| Formula | Space group | System | Functional | Remark | Result | lab value |
|---|---|---|---|---|---|---|
| monoclinic Sr₂Sn₂SeS₃ | Cm | - | PET-OMAD-S (machine-learned potential) | - | formation energy -1.33 eV per atom | - |
| hexagonal Zr₃Ir₂PdAl₃ | P6̄2m | - | DFT-PBEsol | - | formation energy -0.90 eV per atom | - |
| hexagonal Co₆BSiGe | P6̄ | - | SevenNet-0 (machine-learned potential) | doubtful: it relaxed to a cell whose proportions differ from the given one's by over 8% | shear modulus (Hill average) 72.55 GPa; Young's modulus (Hill average) 196.7 GPa; highest zone-centre vibration of the computed cell 559.5 cm⁻¹; energy of mixing from Co6BSi2 and Co6BGe2 in the P-62m structure 2.111 meV/atom; Poisson's ratio (Hill average) 0.355; longitudinal speed of sound in a polycrystal 6.296 km/s | - |
| rhombohedral YPt₂Al(112̄0) slab | R3̄m | film thickness 8.7 Å | DFT-PBEsol | - | work function 4.32 eV | - |
| orthorhombic GaIn₂N₃ | Imm2 | - | DFT-HSE06 | - | lattice constant b 10.24 Å; density 6.742 g/cm³; mean distance to the nearest neighbour 2.020 Å; mean distance from In to its 4 nearest neighbours 2.150 Å | - |
| monoclinic Sc₆Sb₅Se | C2/m | - | PET-OMAD-S (machine-learned potential) | - | lowest optical phonon at the zone centre (negative if imaginary) 60.75 cm⁻¹ | - |
| Co2NiAg | I4/mmm | Li substituting for Ag, 1 in 9 | DFT-r2SCAN | - | density of states within about 0.4 eV of the Fermi level 0.854 states/eV per atom; spin polarisation near the Fermi level -69.42 %; largest spin moment on one atom 2.028 μB | - |
| LaIrGe | P213 | - | DFT-HSE06 | doubtful: it includes the strain energy of another functional's geometry | formation energy -0.97 eV per atom | - |
| monoclinic MgZrTa₂O₈ | P2 | neutral V_Ta defect (site 1 of 2), 24-atom supercell | DFT-HSE06 | - | computed widest gap near the Fermi level 1.676 eV; computed gap between filled and empty levels 0.394 eV; net spin moment of the cell 5 μB; largest spin moment on one atom 1.104 μB | - |
| In8P5Sb3 | Pm | neutral O interstitial, 32-atom cell, from the pure elements | SCAN+rVV10 | doubtful: it includes the strain energy of another functional's geometry | formation energy -2.09 eV | - |
| rhombohedral HgRhF₆ | R3̄ | neutral Rhᵢ defect, 32 atoms per supercell, pure elements as reference | DFT (LDA) | doubtful: it includes the strain energy of another functional's geometry | formation energy -0.61 eV | - |
| tetragonal Sc₅Ag₄Cd | P4/mmm | - | DFT-r2SCAN | - | volume 20.4 Å³ per atom | - |
| tetragonal Ta₂MoWN₂ | P4mm | - | r²SCAN-L | doubtful: it includes the strain energy of another functional's geometry | energy of mixing from TaMoN and TaWN in the P4/nmm structure -1.403 meV/atom | - |
| tetragonal Cr₄Fe | I4/m | - | PET-OMat-S (machine-learned potential) | - | volume 11.4 Å³ per atom | - |
| HfTiTe4 | P2/m | sheet, 1 layer | HSE06+D3(BJ) | - | computed band gap 0.00 eV | - |
| trigonal In₂GaAl₃As₆ | P3m1 | neutral V_As defect (site 2 of 6), 36-atom supercell | DD-RSH-CAM | - | computed widest gap near the Fermi level 0.324 eV; computed gap between filled and empty levels 0.000 eV; largest spin moment on one atom 0.082 μB | - |
| tetragonal SrAgSi | I4̄m2 | neutral Nᵢ defect, 30-atom supercell | DFT-PBEsol | - | density of states within about 0.4 eV of the Fermi level 0.505 states/eV per atom | - |
| tetragonal NaCuC₂(110) slab | P4/mmm | film thickness 15.8 Å | HISS | - | ionization energy 6.38 eV | - |
| YPtP | P-6m2 | (11-20) surface, 6.1 Å film | DFT (LDA) | doubtful: it includes the strain energy of another functional's geometry | surface energy 1.73 J/m² | - |
| orthorhombic CsSnF₃ | Pnma | - | DFT-r2SCAN | doubtful: it includes the strain energy of another functional's geometry | formation energy -2.71 eV per atom | - |
| tetragonal TaNi₉Zn₂ | P4/mmm | In_Zn defect, 1 in every 8 substituted | SOGGA | doubtful: it includes the strain energy of another functional's geometry | substitution energy 0.20 eV | - |
| cubic Au₃In₄ | I4̄3d | Cu_Au defect, 1 in every 12 substituted | DFT-r2SCAN | doubtful | density of states within about 0.4 eV of the Fermi level 0.282 states/eV per atom | - |
| Nb3Te4 | P63/m | Cu substituting for Nb, 1 in 12 | DFT-r2SCAN | - | substitution energy 1.32 eV | - |
| triclinic Zr₇C₂N₅ | P1̄ | S_N defect (site 1 of 3), 1 in every 10 substituted | DFT-HSE06 | - | density of states within about 0.4 eV of the Fermi level 0.251 states/eV per atom | - |
| monoclinic Sn₅Ge₄Si₃ | Pm | - | DFT-r2SCAN | - | computed gap between filled and empty levels 0.000 eV | - |
| Pt2Ni | I4/mmm | (001) surface, 5.5 Å film | HSEsol | doubtful: the cells may be in different spin or electronic states, so their differences needn't come from the stated change | density of states within about 0.2 eV of the Fermi level 0.329 states/eV per atom; spin polarisation near the Fermi level -10.66 %; largest spin moment on one atom 1.418 μB | - |
| rhombohedral Fe₄Co₃(101̄1) slab | R3̄m | film thickness 10.1 Å | MACE-MPA-0 (machine-learned potential) | - | surface energy 2.78 J/m² | - |
| tetragonal SnS₂ | I4̄2d | - | DD-r²SCANH | - | computed widest gap near the Fermi level 3.549 eV; computed gap between filled and empty levels 3.549 eV | SnS2 (P-3m1): band gap 2.22 eV (single crystal, n-type, grown by chlorine vapor transport) |
| tetragonal MgHgSi₂P₄ | I4̄ | In_Mg defect, 1 in every 8 substituted | DFT-HSE06 | - | computed widest gap near the Fermi level 2.015 eV; computed gap between filled and empty levels 0.000 eV | - |
| rhombohedral MgZnIn₄O₈ | R3m | neutral Oᵢ defect, 28 atoms per supercell, pure elements as reference | DFT-r2SCAN | - | formation energy 1.65 eV | - |
| triclinic Co₄Pt₅Ni₄ | P1̄ | Ga_Co defect, 1 in every 8 substituted | SOGGA11 | - | density of states within about 0.4 eV of the Fermi level 1.265 states/eV per atom; spin polarisation near the Fermi level -50.45 %; net spin moment of the cell 19.92 μB; largest spin moment on one atom 1.803 μB | - |
| tetragonal Rb₂VCl₅Br | I4mm | neutral Vac_Br defect, 36-atom supercell | DFT-r2SCAN | doubtful: the run may have ended in a false, metastable or unconverged electronic or spin state | density of states within about 0.4 eV of the Fermi level 0.274 states/eV per atom; largest spin moment on one atom 1.419 μB | - |